strontium nickel tungstate in I4/m, #87, vanadium substituting for tungsten, site fraction 1/4 / PBEsol / net spin magnetic moment per cell 7 Bohr magnetons / largest local magnetic moment (spin contribution) 1.399 Bohr magnetons
Sr2HfZrO6 in C2/m / WC / calculated electronic band gap 3.7 eV